First-principles data

We ran transition-state theory on rev-vdW-DF2//r2SCAN+rVV10 on the reaction GeH3CH3(g) → GeH2CH3* + H* (dissociative adsorption) at the two atoms of one dimer (bare Si and bare Si) on Si(001)-(2×1):Cl surface, apart from the reacting sites (A = 2.36 nm² per surface cell) (remark: r2SCAN+rVV10 missed its lab check on barriers) and found that its log10(rate/s⁻¹) per free site from the gas at 1 Torr, 600 °C is 4.2, its log10(rate/s⁻¹) per free site from the gas at 1 Torr, 800 °C is 3.8, its log10(rate/s⁻¹) per free site from the gas at 1 Torr, 1000 °C is 3.6, its common logarithm of the rate constant in s⁻¹ for the adsorbed reactant to cross the barrier at 400 °C is 10.7, its common logarithm of the rate constant in s⁻¹ for the adsorbed reactant to cross the barrier at 600 °C is 11.2 and its common logarithm of the rate constant in s⁻¹ for the adsorbed reactant to cross the barrier at 800 °C is 11.5.